Simulation summary

Compound & Symmetry & Method & Result \\
\hline
Sc2FeZn3 & R-3m & r²SCAN & states at the Fermi level per eV per atom of its element (Sc 3d) 0.85; states at the Fermi level per eV per atom of its element (Fe 3d) 1.05; states at the Fermi level per eV per atom of its element (Zn 3d) 0.015 \\
Al$_{2}$GaCuRh$_{2}$Hf$_{3}$ & No. 38 & r²SCAN & states at the Fermi level per eV per atom of its element (Hf 5d) 0.29; states at the Fermi level per eV per atom of its element (Rh 4d) 0.27; states at the Fermi level per eV per atom of its element (Cu 3d) 0.048; states at the Fermi level per eV per atom of its element (Ga 4s) 0.029; states at the Fermi level per eV per atom of its element (Ga 4p) 0.12; states at the Fermi level per eV per atom of its element (Al 3p) 0.12 \\
Ga$_{3}$Au$_{6}$Ca & No. 1 & r²SCAN & states at the Fermi level per eV per atom of its element (Ca 3d) 0.23; states at the Fermi level per eV per atom of its element (Au 5d) 0.075; states at the Fermi level per eV per atom of its element (Ga 4s) 0.092; states at the Fermi level per eV per atom of its element (Ga 4p) 0.42 \\
NbHfSb & No. 59 & r²SCAN & states at the Fermi level per eV per atom of its element (Hf 5d) 0.48; states at the Fermi level per eV per atom of its element (Nb 4d) 0.50; states at the Fermi level per eV per atom of its element (Sb 5s) 0.010; states at the Fermi level per eV per atom of its element (Sb 5p) 0.052 \\
Cu3Si & Cmcm & r²SCAN & states at the Fermi level per eV per atom of its element (Cu 3d) 0.099; states at the Fermi level per eV per atom of its element (Si 3p) 0.42 \\
Zn$_{5}$Cu$_{7}$Ba & No. 44 & r²SCAN & states at the Fermi level per eV per atom of its element (Ba 5d) 1.14; states at the Fermi level per eV per atom of its element (Cu 3d) 0.11; states at the Fermi level per eV per atom of its element (Zn 3d) 0.010 \\
Mg$_{6}$YSr & No. 38 & r²SCAN & states at the Fermi level per eV per atom of its element (Sr 4d) 1.54; states at the Fermi level per eV per atom of its element (Y 4d) 1.88 \\
Rh$_{5}$GeB$_{2}$ & No. 71 & r²SCAN & states at the Fermi level per eV per atom of its element (Rh 4d) 0.67; states at the Fermi level per eV per atom of its element (Ge 4s) 0.047; states at the Fermi level per eV per atom of its element (Ge 4p) 0.19; states at the Fermi level per eV per atom of its element (B 2p) 0.092 \\
ZnCoY$_{2}$C & No. 123 & r²SCAN & states at the Fermi level per eV per atom of its element (Y 4d) 0.60; states at the Fermi level per eV per atom of its element (Co 3d) 0.60; states at the Fermi level per eV per atom of its element (Zn 3d) 0.010; states at the Fermi level per eV per atom of its element (C 2p) 0.17 \\
Bi$_{3}$Sn$_{3}$La$_{10}$ & No. 189 & r²SCAN & states at the Fermi level per eV per atom of its element (La 5d) 0.76; states at the Fermi level per eV per atom of its element (La 4f) 0.064; states at the Fermi level per eV per atom of its element (Sn 5s) 0.007; states at the Fermi level per eV per atom of its element (Sn 5p) 0.11; states at the Fermi level per eV per atom of its element (Bi 6s) 0.008; states at the Fermi level per eV per atom of its element (Bi 6p) 0.076 \\
Sn$_{2}$In$_{8}$Au & No. 12 & r²SCAN & states at the Fermi level per eV per atom of its element (Au 5d) 0.073; states at the Fermi level per eV per atom of its element (In 5s) 0.13; states at the Fermi level per eV per atom of its element (In 5p) 0.31; states at the Fermi level per eV per atom of its element (Sn 5s) 0.084; states at the Fermi level per eV per atom of its element (Sn 5p) 0.37 \\
Pt$_{2}$PdSc$_{3}$ & No. 123 & r²SCAN & states at the Fermi level per eV per atom of its element (Sc 3d) 0.56; states at the Fermi level per eV per atom of its element (Pd 4d) 0.21; states at the Fermi level per eV per atom of its element (Pt 5d) 0.23 \\
CoSbSe & No. 31 & r²SCAN & states at the Fermi level per eV per atom of its element (Co 3d) 0.19; states at the Fermi level per eV per atom of its element (Sb 5s) 0.016; states at the Fermi level per eV per atom of its element (Sb 5p) 0.041; states at the Fermi level per eV per atom of its element (Se 4p) 0.076 \\
SnGa$_{3}$Ir$_{4}$Ca$_{2}$ & No. 115 & r²SCAN & states at the Fermi level per eV per atom of its element (Ca 3d) 0.20; states at the Fermi level per eV per atom of its element (Ir 5d) 0.40; states at the Fermi level per eV per atom of its element (Ga 4s) 0.060; states at the Fermi level per eV per atom of its element (Ga 4p) 0.32; states at the Fermi level per eV per atom of its element (Sn 5s) 0.047; states at the Fermi level per eV per atom of its element (Sn 5p) 0.36 \\
HfScB$_{4}$ & No. 191 & r²SCAN & states at the Fermi level per eV per atom of its element (Sc 3d) 0.51; states at the Fermi level per eV per atom of its element (Hf 5d) 0.39; states at the Fermi level per eV per atom of its element (B 2p) 0.080 \\
Zr4GaN2 & Cmcm & r²SCAN & states at the Fermi level per eV per atom of its element (Zr 4d) 0.50; states at the Fermi level per eV per atom of its element (Ga 4s) 0.006; states at the Fermi level per eV per atom of its element (Ga 4p) 0.16; states at the Fermi level per eV per atom of its element (N 2p) 0.054 \\
CoHfBN & No. 129 & r²SCAN & states at the Fermi level per eV per atom of its element (Hf 5d) 0.55; states at the Fermi level per eV per atom of its element (Co 3d) 0.90; states at the Fermi level per eV per atom of its element (B 2p) 0.13; states at the Fermi level per eV per atom of its element (N 2p) 0.13 \\
Ga$_{3}$La$_{3}$Ge & No. 44 & r²SCAN & states at the Fermi level per eV per atom of its element (La 5d) 0.93; states at the Fermi level per eV per atom of its element (La 4f) 0.068; states at the Fermi level per eV per atom of its element (Ga 4s) 0.013; states at the Fermi level per eV per atom of its element (Ga 4p) 0.28; states at the Fermi level per eV per atom of its element (Ge 4s) 0.010; states at the Fermi level per eV per atom of its element (Ge 4p) 0.14 \\
Hf4CoNiAs2 & Pm & r²SCAN & states at the Fermi level per eV per atom of its element (Hf 5d) 0.56; states at the Fermi level per eV per atom of its element (Co 3d) 0.49; states at the Fermi level per eV per atom of its element (Ni 3d) 0.34; states at the Fermi level per eV per atom of its element (As 4s) 0.008; states at the Fermi level per eV per atom of its element (As 4p) 0.077 \\
Ag$_{4}$Pd$_{3}$Y$_{2}$ & No. 12 & r²SCAN & states at the Fermi level per eV per atom of its element (Y 4d) 0.73; states at the Fermi level per eV per atom of its element (Pd 4d) 0.16; states at the Fermi level per eV per atom of its element (Ag 4d) 0.043 \\
Ga$_{2}$Zn$_{3}$Y$_{2}$ & No. 12 & r²SCAN & states at the Fermi level per eV per atom of its element (Y 4d) 0.72; states at the Fermi level per eV per atom of its element (Zn 3d) 0.011; states at the Fermi level per eV per atom of its element (Ga 4s) 0.015; states at the Fermi level per eV per atom of its element (Ga 4p) 0.31 \\
Pt$_{8}$La$_{3}$Ca & No. 160 & r²SCAN & states at the Fermi level per eV per atom of its element (Ca 3d) 0.19; states at the Fermi level per eV per atom of its element (La 5d) 0.43; states at the Fermi level per eV per atom of its element (La 4f) 0.072; states at the Fermi level per eV per atom of its element (Pt 5d) 0.32 \\
Ni$_{2}$CoFe$_{6}$Y$_{3}$ & No. 166 & r²SCAN & states at the Fermi level per eV per atom of its element (Y 4d) 0.35; states at the Fermi level per eV per atom of its element (Fe 3d) 0.56; states at the Fermi level per eV per atom of its element (Co 3d) 0.21; states at the Fermi level per eV per atom of its element (Ni 3d) 0.39 \\
Ru$_{7}$Zr$_{4}$Ge$_{6}$ & No. 229 & r²SCAN & states at the Fermi level per eV per atom of its element (Zr 4d) 0.15; states at the Fermi level per eV per atom of its element (Ru 4d) 0.32; states at the Fermi level per eV per atom of its element (Ge 4s) 0.001; states at the Fermi level per eV per atom of its element (Ge 4p) 0.15 \\